Computed values

When the CuPd2Pt (001) surface (space group No. 63) (5.7 Å film) is calculated with HSE06, the density of states within about 0.2 eV of the Fermi level is 0.768 states/eV per atom. We ran HSE06 on Al2Co3Mo (space group No. 123) and found that its density of states within about 0.2 eV of the Fermi level is 0.183 states/eV per atom. When the Pt8W (001) surface (space group No. 139) (5.8 Å film) is calculated with optPBE-vdW, the density of states within about 0.2 eV of the Fermi level is 1.103 states/eV per atom. We ran v2-sregTM on the AlNiPdHf (11-20) surface (space group No. 187) (10.4 Å film) and found that its density of states within about 0.2 eV of the Fermi level is 0.635 states/eV per atom. We ran HISS on the LaCa4Sr2 (11-20) surface (space group No. 156) (9.7 Å film) and found that its density of states within about 0.2 eV of the Fermi level is 1.100 states/eV per atom. We ran MS0 on the RuB2 (110) surface (space group No. 59) (9.7 Å film) and found that its density of states within about 0.2 eV of the Fermi level is 0.345 states/eV per atom. We ran HSE06 on the (001) surface of Au3Ag2In (space group P2/m) (12.8 Å film) (remark: doubtful: the k-mesh, or the interpolation on it, may be too coarse) and found that its density of states within about 0.2 eV of the Fermi level is 0.220 states/eV per atom. We ran HISS on the Au5Ti3 (110) surface (space group No. 123) (7.2 Å film) and found that its density of states within about 0.2 eV of the Fermi level is 0.255 states/eV per atom, its spin polarisation near the Fermi level is -6.28 % and its largest spin moment on one atom is 1.535 μB. When the Rh2Ir (001) surface (space group No. 141) (22.8 Å film) is calculated with r²SCAN, the density of states within about 0.2 eV of the Fermi level is 1.267 states/eV per atom. We ran optB88-vdW on FeSi-type AlPd (remark: doubtful) and found that its density of states within about 0.2 eV of the Fermi level is 0.248 states/eV per atom. When SnZn2Ag2 (space group No. 127) is calculated with HSE06, the density of states within about 0.2 eV of the Fermi level is 0.267 states/eV per atom. When PdSr3P4 (space group No. 71) is calculated with r2SCAN+SOC, the density of states within about 0.2 eV of the Fermi level is 0.212 states/eV per atom.